First-principles data

A neutral Pd-on-In antisite (site 2 of 2) in Pt12PdIn3 (P4/mmm) (32-atom cell) was studied in mBEEF, where its density of states within about 0.4 eV of the Fermi energy equals 0.895 states/eV per atom. Within HISS, HfZrCN (I-4m2) is found to have a density of states within about 0.4 eV of the Fermi energy of 0.188 states/eV per atom. Pd₅Au₄Bi (P4/mmm) was studied in r²SCAN+SOC (remark: doubtful: it includes the strain energy of another functional's geometry), where its enthalpy of formation equals -0.1 eV/atom. Yttrium-site palladium (PdY) in orthorhombic yttrium nickelate (1 in 8) was studied in r2SCAN, where its net spin magnetisation per cell equals 9 μB.